Calculations on a Zn atom (bonded to 4 O; 3.76 Å from the defect) at an O vacancy holding one H (charge +1; as H on metal; the missing O was bonded to 1 Ga and 3 Zn; nearest metals Ga at 1.9 Å, Zn at 2.1 Å, Zn at 2.7 Å, Zn at 3.3 Å and Zn at 3.4 Å) in InGaZnO4 (amorphous, low density, 5.53 g/cm³) with HSE06 on r²SCAN geometries (remark: such values missed their lab check; a learned potential made the glass; the sign means little, as η is near 1) yield a quadrupole coupling C_Q of ⁶⁷Zn of 27.0 MHz.